DFT results

We ran r2SCAN on kesterite copper zinc germanium sulfide (-1.5% (110) biaxial strain) (remark: without LO-TO splitting) and found that its maximum zone-center phonon frequency (no LO-TO splitting) is 378 1/cm. When MgHg2Zn2Se5 [I-4m2] is calculated with PBEsol, the average volume per atom is 26 Å3/atom. When BaRuIrGe2 (barium ruthenium iridium germanide) [F222] is calculated with MACE-MPA-0 (machine-learned potential), the average volume per atom is 22 Å3/atom. When BaIn2Ga2 intermetallic [I4/mmm] (ε_biax = +3.6% in the (110) plane, all other strains zero) is calculated with PBEsol+SOC, the average DOS within approximately ±0.2 eV of the Fermi level is 0.313 states/eV per atom.